Calculated properties

Within r2SCAN, polar orthorhombic ZrO₂ (space group 29) with cation-site Ca at 3.12% and compensating O vacancies on 1.56% of the O sublattice (film orientation (001), biaxial strain +2%, one Zr₃₁CaO₆₃ SQS, switching path: uniform, via Pbcm, oxygen through the cation planes) (remark: not checked against measurements) is found to have a transition-state energy for polarization switching, relative to the initial polar state of 155.4 meV per formula unit, a ΔE between final and initial polarization states, E_final − E_initial, with dopants kept on their original sites of 0.0 meV per formula unit and a ferroelectric polarization Ps along c, half of the total reversal 2P_s of 70.5 μC/cm2.

HfO₂, polar orthorhombic phase (Pca21) ((001) film, -2% biaxial strain, lowest-barrier unconstrained switching path found, 32 f.u.) was studied in PBEsol (remark: not checked against measurements), where its transition-state energy for polarization switching, relative to the initial polar state equals 32.2 meV per formula unit.